Computed values

Task: estimate the optB88-vdW//rev-vdW-DF2 result for cyclo[CH2CHCHCHCHCH](ads) on Cu(111) (remark: the same calculation in rev-vdW-DF2 missed its lab check).
Answer: ΔE_form (ref. CH4(g) and H2(g)) 6.07 eV

Q: What does transition-state theory on rev-vdW-DF2//r2SCAN+rVV10 give for the reaction [C6H4N3]* + MoCl5 → Cl* + [C6H4N3]MoCl4 at a full inhibitor layer of benzotriazole (bound by benzotriazole + OH* → C6H4N3* + H2O; 2.1 per nm²) on a-SiO2 slab with 4.1 surface OH per nm² (in-plane cell area 1.45 nm², pressure of the gas 10 Pa) (remark: not checked against measurements; from a constrained structure, not a true saddle; one patch of a glass that a learned potential made; the slab has a lower form; with estimated vibrations)?
A: The log10 of the net turnover frequency in s⁻¹ at 250 °C, neglecting competing reactions is -12.1, the log10 of the net turnover frequency in s⁻¹ at 400 °C, neglecting competing reactions is -9.6 and the log10 of the net turnover frequency in s⁻¹ at 550 °C, neglecting competing reactions is -8.0.